First-principles data

Crystal  Symmetry  System  Functional  Remark  Result
CoRhAs  P-62m, hexagonal  -  PET-OMat-S (machine-learned potential)  -  elastic constant C11 101.7 GPa; elastic constant C12 340.2 GPa; elastic constant C13 118.1 GPa; elastic constant C33 187.1 GPa; elastic constant C44 61.31 GPa
strontium selenogallate  Cccm, orthorhombic  (010) plane strained biaxially by -1.2%  DFT (r2SCAN)  -  longest distance from Ga to its first shell of neighbours 2.448 Å; strain normal to the (010) plane 0.775 %
ordered Nb0.5Ta0.5Se0.5Te1.5  P3m1, trigonal  -  DFT-PBEsol  -  density of states within about 0.2 eV of the Fermi level 1.001 states/eV per atom
ordered Ta0.25Nb0.75As0.25P0.75  Cm, monoclinic  (001) plane strained biaxially by +2%  CHGNet 0.3.0 (machine-learned potential)  -  energy relative to the unstrained cell 5.039 meV/atom; mean in-plane stress, positive in tension 2.564 GPa
ZnSnPSb  Pmm2, orthorhombic  -  PET-OMat-S (machine-learned potential)  -  volume 27.8 Å³ per atom
Pt3NiGe2Si2  Pm  +1.2% uniaxial strain along [010]  DFT-PBE  doubtful  energy relative to the unstrained cell 0.883 meV/atom
ordered HgSe0.25Te0.75  P-4m2, tetragonal  -  DFT-PBE  -  bulk modulus 36 GPa
potassium hexachlorostannate  Fm-3m, cubic  under uniaxial strain of -1.2% in the [110] direction  hybrid DFT (HSE06)  -  theoretical smallest direct gap 3.580 eV